scandium interstitial in amorphous Al2O3, total charge +2, E_F halfway between the band edges, sample mean over cells with the metal at each cell's lowest-energy site; r2SCAN (remark: not checked against measurements; a learned potential made the glass; an electronic state is unsure; charge or spin leaves the guest in some cells); solution energy (against bulk Sc): -2.26 eV; solution energy (against a free Sc atom): -6.27 eV
Ir3Sn7 (Im-3m, No. 229), r²SCAN geometry; HSE06 + Boltzmann transport with a constant mean free path (remark: the same calculation in r2SCAN missed its lab check; its Fermi surface is small, so slight doping could change this greatly); ordinary weak-field Hall coefficient at 295 K (negative if electron-like): 423 ×10⁻¹⁰ m³/C
amorphous InGaZnO_x (In/Ga/Zn molar ratio 3/1/2), In atom (bonded to 6 O; 3.71 Å from the defect) at interstitial H (charge -1; as a hydroxyl; nearest metals Ga at 2.3 Å, In at 2.7 Å, In at 2.7 Å, Zn at 3.1 Å and In at 3.2 Å); HSE06 on r2SCAN geometries (remark: such values missed their lab check, which had only other elements; a learned potential made the glass; metals trap two of the electrons, and in HSE06 such forms are almost never as stable as charge +1; includes a lasting rearrangement of the glass); quadrupole coupling C_Q of ¹¹⁵In: -81 MHz
(0001)-oriented β-Si3N4 with 6.0 NH2 and 6.0 NH surface species per nm², band of the free N-H stretch of hydrogen-bonded NH2 bonded to Hf and Si (one mode per cell) at the reacting site after the step N-H* + Hf(OMe)4 → N-Hf(OMe)3* + MeOH, computational cell 1.5 nm² in area; rev-vdW-DF2 (remark: not checked against measurements; the product may have lower forms); infrared intensity (per cell, field normal to the surface): 0.4 km/mol
4H-silicon carbide, tantalum interstitial defect, total magnetic moment 1 μB for q = +4 and 0 μB for q = +3; HSE06 (remark: the same atoms are lower as another defect; an unsure charge correction); mass-weighted displacement ΔQ between the charge states (+4/+3): 2.46 amu^½ Å; largest displacement of an atom between the charge states (+4/+3): 0.15 Å
Si(CH3)(OC(CF3)(CHC(CF3)(O))) adsorbed on Ru(0001); rev-vdW-DF2; net Bader charge on the adsorbate: -0.61 e; work function change on adsorption (one adsorbate per 1.59 nm²): 0.00 eV; highest harmonic wavenumber of the adsorbate: 3019 cm-1
zinc-blende GeSi, aluminum substituting for germanium, ordered approximant, net defect charge -1 e, 1×10²⁶ defects/m³, e-ph scattering omitted; PBEsol (partly with r2SCAN force constants) + T-matrix and Boltzmann transport (remark: the same calculation in r2SCAN missed its lab check on dopants that give free carriers; the real, disordered material conducts heat much less well); mean phonon-defect scattering rate from the mass change alone (0.5 THz): 0.0047 ns⁻¹; mean phonon-defect scattering rate from the mass change alone (1 THz): 0.076 ns⁻¹; mean phonon-defect scattering rate from the mass change alone (1.5 THz): 0.41 ns⁻¹; mean phonon-defect scattering rate from the mass change alone (2 THz): 1.7 ns⁻¹; mean phonon-defect scattering rate from the mass change alone (3 THz): 20 ns⁻¹; mean phonon-defect scattering rate from the mass change alone (4 THz): 49 ns⁻¹
the reactant complex of the gas-phase insertion MoOF4 + SiF2 → MoO(SiF3)F3, singlet; ωB97X-D3(BJ); Mo-F distance (bond that the reaction breaks): 1.94 Å; Mo-F Mayer bond order (bond that the reaction breaks): 0.60; Mo-Si distance (bond that the reaction forms): 3.28 Å; Mo-Si Mayer bond order (bond that the reaction forms): 0.05; Si-F distance (bond that the reaction forms): 2.17 Å; Si-F Mayer bond order (bond that the reaction forms): 0.26